[DFT (PBEsol)] SnW2TaS8, two-dimensional (2D) nanosheet: density of states within about 0.4 eV of the Fermi level = 0.301 states/eV per atom
[WC] Al3Ru6NbTi2 (space group C2/m, #12), neutral Ru vacancy (next to 4 Al, 2 Nb and 2 Ti), 24-atom supercell: density of states within about 0.4 eV of the Fermi level = 0.665 states/eV per atom
[r2SCAN+SOC] Ti2Ru4PtAl3 (space group Cm): density of states within about 0.4 eV of the Fermi level = 0.344 states/eV per atom
[rev-vdW-DF2] AlCu4Pt3 (space group R3m, #160), Mn atom occupying a Cu lattice site (site 4 of 4), dopant: Mn, 25%: density of states within about 0.4 eV of the Fermi level = 0.701 states/eV per atom, spin polarisation near the Fermi level = 6.45 %, net spin moment of the cell = 3.445 μB, largest spin moment on one atom = 3.168 μB
[HISS] MgZrPd (space group P31m), Hf substituting for Zr, 1 in 9: density of states within about 0.4 eV of the Fermi level = 0.635 states/eV per atom
[rMS-RPBEl] ScLaMg6 (space group P4/mmm, #123), W atom occupying a Sc lattice site, on 1 of 4 sublattice sites: density of states within about 0.4 eV of the Fermi level = 0.606 states/eV per atom
[HISS] CuPt7 (space group Fm-3m, #225), Hf atom occupying a Cu lattice site, on 1 of 4 sublattice sites (remark: doubtful): density of states within about 0.4 eV of the Fermi level = 0.745 states/eV per atom
[DFT-LDA] Al2Cu3Ni (space group P3m1, #156), Zn atom occupying an Al lattice site (site 1 of 4), dopant: Zn, 25%: density of states within about 0.4 eV of the Fermi level = 0.508 states/eV per atom, net spin moment of the cell = 0.001 μB, largest spin moment on one atom = 0.001 μB
[LAK] HfZr2PtAu2Al3 (space group Amm2): density of states within about 0.4 eV of the Fermi level = 0.346 states/eV per atom
[DFT-LDA] Zn3CuIr2 (space group P2/m, #10): density of states within about 0.4 eV of the Fermi level = 0.276 states/eV per atom
[DFT (PBEsol)] A15 trimolybdenum silicide, Na atom occupying a Mo lattice site, on 1 of 24 sublattice sites: density of states within about 0.4 eV of the Fermi level = 0.497 states/eV per atom
[AM05] Cu3Hg4Pt (space group Pmmm, #47): density of states within about 0.4 eV of the Fermi level = 0.302 states/eV per atom
[r2SCAN+SOC] YbZn11 (space group I41/amd), neutral Yb-on-Zn antisite (site 2 of 3), 24-atom cell: density of states within about 0.4 eV of the Fermi level = 1.249 states/eV per atom
[HISS] AlFeRuMn (space group R3m, #160), neutral antisite Mn on the Al sublattice, 32-atom supercell: density of states within about 0.4 eV of the Fermi level = 0.349 states/eV per atom, spin polarisation near the Fermi level = -16.69 %, net spin moment of the cell = 20.12 μB, largest spin moment on one atom = 4.032 μB
[DFT-LDA] hexagonal magnesium diboride, F atom occupying a B lattice site, on 1 of 48 sublattice sites: density of states within about 0.4 eV of the Fermi level = 0.185 states/eV per atom
[HSE06 hybrid DFT] AlMoTiN (space group P-3m1, #164), Cl atom occupying a N lattice site (next to 6 Mo), on 1 of 8 sublattice sites: density of states within about 0.4 eV of the Fermi level = 0.358 states/eV per atom
[r2SCAN-L] AuPt6Rh (space group P4/mmm, #123), neutral antisite Pt on the Au sublattice, 32-atom supercell: density of states within about 0.4 eV of the Fermi level = 1.520 states/eV per atom
[DFT (PBEsol)] Ge3Si5C6 (space group Cm), neutral Si vacancy (site 4 of 5), 42-atom cell: density of states within about 0.4 eV of the Fermi level = 0.096 states/eV per atom
[HSE12] B2 InPd, Fe atom occupying a Pd lattice site, dopant: Fe, 6.25%: density of states within about 0.4 eV of the Fermi level = 0.259 states/eV per atom, spin polarisation near the Fermi level = -0.34 %, largest spin moment on one atom = 3.066 μB
[HSE06 hybrid DFT] Hf8C3N3S2 (space group P-3m1, #164), neutral Hf vacancy (next to 6 N), 48-atom supercell: density of states within about 0.4 eV of the Fermi level = 0.201 states/eV per atom
[DFT (PBEsol)] Ti4CSb2P (space group P-3m1, #164), Pb atom occupying a Sb lattice site, on 1 of 8 sublattice sites: density of states within about 0.4 eV of the Fermi level = 0.613 states/eV per atom
[rSCAN] rock salt indium monoarsenide (space group Fm-3m, #225): density of states within about 0.4 eV of the Fermi level = 0.463 states/eV per atom
[vdW-DF] Sn2GaPtBa (space group I4mm, #107), Sb atom occupying a Sn lattice site, dopant: Sb, 10%: density of states within about 0.4 eV of the Fermi level = 0.335 states/eV per atom
[MGGAC] hexagonal ZrP (space group P63/mmc), Sc substituting for Zr, 6.25% Sc (remark: doubtful: differences from other cells or methods may come from unequal k-meshes, smearings or other settings): density of states within about 0.4 eV of the Fermi level = 0.306 states/eV per atom
[OFR2] Pt2IrMn (space group P4/mmm, #123), neutral antisite Mn on the Pt sublattice, 32-atom supercell: density of states within about 0.4 eV of the Fermi level = 0.835 states/eV per atom, spin polarisation near the Fermi level = 5.68 %, net spin moment of the cell = 2.829 μB, largest spin moment on one atom = 3.689 μB
[r2SCAN+rVV10] Zn4AuRh3 (space group Pmmm, #47), Ni atom occupying a Zn lattice site (next to 4 Au and 4 Rh), on 1 of 16 sublattice sites: density of states within about 0.4 eV of the Fermi level = 0.434 states/eV per atom
[r2SCAN+rVV10] trigonal barium silicide (space group P-3m1, #164), neutral K interstitial, 54-atom supercell (remark: doubtful: the cells may differ in a second way, such as a distortion that only some of them made, so their differences needn't come from the stated change): density of states within about 0.4 eV of the Fermi level = 0.304 states/eV per atom
[HSEsol] AgPd3 (space group Cmmm, #65), Zn atom occupying a Pd lattice site (next to 4 Ag and 8 Pd), on 1 of 27 sublattice sites: density of states within about 0.4 eV of the Fermi level = 0.639 states/eV per atom
[TM] Re3P4 (space group P-1, #2), neutral Re vacancy (6-fold site), 35-atom supercell: density of states within about 0.4 eV of the Fermi level = 0.355 states/eV per atom
[r2SCAN+SOC] BaAuSbSe3 (space group P21/m), Cd substituting for Sb, 1 in 4: density of states within about 0.4 eV of the Fermi level = 0.098 states/eV per atom
[N12] Al2Zn2MgBa (space group P-3m1, #164), neutral Mg vacancy, 24-atom supercell: density of states within about 0.4 eV of the Fermi level = 0.475 states/eV per atom
[r2SCAN+SOC] Pt3Al (space group I4/mcm), Li substituting for Al, 12.5% Li: density of states within about 0.4 eV of the Fermi level = 0.600 states/eV per atom